At the rev-vdW-DF2 level, the SiH3Cl* → SiH2Cl* + H* step on Ni/Si-terminated NiSi(111) carrying 1.3 preadsorbed N,N'-diisopropylacetamidinate (iPr-amd) ligands per nm² (1.54 nm² cell, iPr-amd: N,N'-diisopropylacetamidinate) (remark: this method missed its lab check on clean surfaces' barriers; getting through the layer probably has a higher barrier; no saddle, as the path falls straight to the products) shows an energy of the proposed path's top above the separately adsorbed products of 1.18 eV and an energy of the proposed path's top relative to the gas-phase reactant of -0.31 eV.
According to rev-vdW-DF2, Zn_2 cluster on graphene (most favorable adsorption geometry found, cluster unreacted with the surface) (remark: the same calculation in r2SCAN+rVV10 missed its lab check) has a binding energy per atom against isolated adatoms (positive if bound) of 0.01 eV, an energy to detach one atom as an isolated adatom of 0.03 eV, an energy per atom relative to the bulk metal of 0.96 eV and a binding energy per atom against free atoms (positive if bound) of 0.14 eV.